Simulation summary

With DFT-r2SCAN, we obtain for CaMgSn (Pnma) a mass density of 3.76 g cm⁻³, an energy above the lowest-energy combination of other phases of -89 meV atom⁻¹, a cohesive energy of 3.00 eV per atom and a density of states at the Fermi energy of 0.04 per eV per atom.
With DFT-HSE06, we obtain for CaTaF$_{7}$ (P2$_{1}$/m) a net spin moment of 0.00 μ_B/atom.
Calculations on V$_{4}$O$_{4}$(OH) (P1) with r2SCAN+U yield a computed E$_{g}$^dir of 0.36 eV.
Calculations on TaNCl (P2$_{1}$/m) with r2SCAN+rVV10 yield a net spin moment of 0.00 μ_B/atom.
Calculations on NaAlSi (P4/nmm) with DFT-r2SCAN yield a mass density of 2.10 g cm⁻³, an energy above the lowest-energy combination of other phases of -102 meV atom⁻¹, a cohesive energy of 3.26 eV per atom and a density of states at the Fermi energy of 0.13 per eV per atom.
With DFT-r2SCAN, we obtain for AgMn3CrSe5 (R3m) a cell volume per atom of 23.4 Å³ per atom.
With r2SCAN+rVV10, we obtain for Os2ZrSi (Fm-3m) (no spin) a cell volume per atom of 14.9 Å³ per atom.
With the Bethe-Salpeter equation (on r2SCAN's bands), we obtain for kyawthuite (BiSbO$_{4}$) (C2/c) a Bethe-Salpeter binding energy E$_{b}$ of the first singlet exciton of 0.416 eV and an exciton singlet–triplet splitting of 127.8 meV.